Computed values

When Cm₂PoS₂ (P3̄m1) is calculated with r²SCAN+rVV10, the maximum spin moment within an atomic sphere is 6.68 Bohr magnetons.